Compound & Space group & System & Functional & Remark & Result \\
\hline
amorphous InGaZnO4 of low density (4.75 g/cm³) & - & O atom (bonded to 2 In and 1 Ga; to 1 In, 1 Ga and 1 Zn without the defect; 3.41 Å from the defect) at an O vacancy holding one H (charge -1; as H on metal; the missing O was bonded to 1 In, 1 Ga and 1 Zn; nearest metals Zn at 1.6 Å, Ga at 2.0 Å, In at 2.5 Å, Ga at 3.2 Å and Zn at 3.7 Å) & HSE06 on r²SCAN geometries & such values missed their lab check; a learned potential made the glass; metals trap two of the electrons, and in HSE06 such forms are almost never as stable as charge +1 & C_Q (e²qQ/h) of ¹⁷O 5.35 MHz \\
theta-Al$_2$O$_3$ & - & vacancy on the Al sublattice (VAl), charge 0, spin 3/2, on the Al site with 4 O at a mean 1.77 Å, about C2 symmetry, nucleus: O with 3 Al at 1.75 to 1.85 Å, 2.7 Å from the atom with the most spin, mean of 2 alike & HSE06 & the ground state is unsure & isotropic hyperfine parameter a for ¹⁷O -1.63 MHz; axial component of the ¹⁷O hyperfine tensor, (A∥ − A$_{iso}$)/2 -1.18 MHz; electric quadrupole interaction constant eQV_zz/h of O-17 3.68 MHz; EFG asymmetry parameter η 0.30; net unpaired spin inside the atomic Voronoi polyhedron 0.020 electrons; integrated s spin density inside the atomic PAW sphere 0.001 electrons \\
layered hexagonal phase of GaN containing magnesium at 4.17% and zirconium at 4.17% of the cation sites, constrained to stay flat & - & relaxed lattice parameters and positions (zero stress), one Ga$_{44}$Mg$_2$Zr$_2$N$_{48}$ SQS, no configurational averaging & r²SCAN+rVV10 & - & average QTAIM atomic charge of Ga 1.70 e; average QTAIM atomic charge of Mg 1.71 e; average QTAIM atomic charge of Zr 2.34 e; average QTAIM atomic charge of N -1.73 e \\
boron-doped wurtzite Al$_{0.67}$Sc$_{0.33}$N (8.33% of cation sites) & - & (0001) film, ε$_{xx}$ = ε$_{yy}$ = +1%, single SQS cell (Al$_{28}$Sc$_{16}$B$_4$N$_{48}$) & LDA & the same calculation in r2SCAN+rVV10 missed its lab check & electromechanical coupling factor kt² 26.9 % \\
polar o-phase (Pca21) Hf$_{0.5}$Zr$_{0.5}$O$_2$ (100) film with 6 layers of metal ions and vacuum on both sides & - & clean slab, biaxial strain of -1.5%, polar axis along c, alternating Hf/Zr layers & one-shot HSE06 on r²SCAN+rVV10 orbitals and geometries & not checked against measurements & surface energy γ (mean of both faces, relative to the equally strained crystal) 1.46 J/m²; E − E$_{bulk}$(monoclinic P21/c, unstrained) 464.8 meV per cation; energy of the bulk counterpart under the same strain above the strain-free bulk P21/c phase 88.0 meV per cation \\
gas-phase dissociation AsHMe → AsMe + H & - & - & CCSD(T)//ωB97X-D3(BJ) & not checked against measurements & BDE(0 K) 2.86 eV \\
solution-phase reaction H$_3$PO$_4$ + Ge(OH)$_3$(OSiH$_3$) → P(O)(OH)$_2$(OGe(OH)$_3$) + SiH$_3$(OH) (solvent: water) & - & undissociated solutes at 1 mol L⁻¹ in pure water, no explicit solvent molecules & DLPNO-CCSD(T)/CBS//B3LYP-D4 plus ωB97M-V/SMD solvation & checked against only a few measurements & G(products) − G(reactants) at 25 °C 7.7 kJ mol⁻¹ \\
orthorhombic NiSi & Pnma & freestanding 0.84 nm (001) film, slab of 12 atomic layers cleaved to leave Si 0.59 Å above the underlying Ni plane on each face, upper face carrying an ordered array of 5.9 O adatoms per nm² & PBEsol on rescaled r²SCAN geometries & this method missed its lab check on elements' work functions & work function Φ averaged over both faces 4.93 eV \\
TiN & Fm-3m & Pd on N's site, rich limits set by the pure elements or spontaneous vacancies, ignoring other compounds & PBEsol on r²SCAN geometries & not checked against measurements & defect formation energy of dissolved Pd, Ti-rich chemical potentials, bulk Pd reference 4.08 eV; defect formation energy of dissolved Pd, N-rich chemical potentials, bulk Pd reference 6.62 eV \\
ionizing collision of an electron with a free TeO$_2$Cl$_2$ molecule producing TeOCl$_2$ + O⁺ + 2e & - & - & B2GP-PLYP-D3(BJ)//ωB97X-D3(BJ) & not checked against measurements & reaction threshold energy from thermochemistry at 0 K 15.57 eV \\
otherwise clean Ge(001)-2×1, strained by −1.5% in its plane & - & reaction Cl* + H* → HCl(g) (recombinative desorption) at neighbouring atoms of two dimers in one row (Ge-Cl and Ge-H), 2.48 nm² cell & r²SCAN+rVV10 & this method missed its lab check on barriers & energy barrier 1.34 eV; reverse activation energy from the adsorbed products 0.00 eV; overall barrier height, largest energy difference between any state and a later, higher one, counting desorption 1.75 eV \\
a-InGaZnO (In:Ga:Zn = 3:1:1) & - & O atom (neighbours Ga at 1.86 Å (which has 4 O), In at 2.12 Å (5 O), In at 2.37 Å (6 O); 2.2 Å from the defect) at an O vacancy (charge +2; the missing O was bonded to 2 In and 1 Ga; nearest metals Ga at 1.9 Å, In at 2.2 Å, In at 2.2 Å, In at 3.4 Å and In at 3.8 Å) & r2SCAN & such values missed their lab check; a learned potential made the glass; includes a lasting rearrangement of the glass & C_Q (e²qQ/h) of ¹⁷O 4.90 MHz; EFG asymmetry parameter η 0.56 \\
β-Si3N4(0001) with 6.0 OH and 6.0 NH per nm² & - & etch step (*N)2(*NH)Si(OH) + H2O(g) → (*N)2Si(OH)2···*NH2 (H2O adding across the Si-N back bond (to *NH)), 1.50 nm² cell & HSE06-D3(BJ)//r²SCAN+rVV10 & r2SCAN+rVV10 missed its lab check on barriers; the surface is metastable, as it has a lower form & activation energy from the adsorbed state 2.08 eV; E$_{TS}$ (relative to separated reactants) 1.50 eV; reverse activation barrier 0.48 eV \\
Al & Fm-3m & B migration by the interstitial mechanism, path: the lowest for long-range travel & PBEsol & this method missed its lab check & energy barrier to migration with the cell volume changed hydrostatically by -1.5% 0.917 eV; energy barrier to migration with the cell volume changed hydrostatically by +1.5% 0.848 eV; activation energy for migration in the most favorable orientation, (111) biaxial strain of -2% 0.795 eV; activation energy for migration in the most favorable orientation, (111) biaxial strain of +2% 0.728 eV; E$_m$ under [100] uniaxial stress at -1% strain (most favourable orientation) 0.813 eV; E$_m$ under [100] uniaxial stress at +1% strain (most favourable orientation) 0.827 eV \\
Sn-alloyed CaTiO$_3$ perovskite with 2 Sn on the Ti sublattice per 8 formula units & - & single SQS cell clamped at its stress-free shape and volume, P21 space group, pseudocubic setting with a ≤ b ≤ c, one domain, T = 0 K & r²SCAN+rVV10 with PBEsol's Born charges and ε∞ & this method missed its lab check; a very soft mode makes the permittivity uncertain along one axis; functionals disagree over twofold along one direction; r2SCAN+rVV10 overestimates undoped CaTiO3's permittivity & lowest principal static k-value 113; intermediate principal static dielectric constant 150; maximum principal static relative permittivity 440 \\
N in place of one Si atom 5.1 Å below the Si-terminated C49-TiSi2(021) surface & - & axes a < c < b, N relaxes off the site & rev-vdW-DF2 & this method missed its lab check on pure metals; the real surface would probably be partly covered by its own adatoms & substitutional incorporation energy (N source: gaseous NH$_3$ minus 3/2 H$_2$, Si sink: crystalline Si) 2.72 eV \\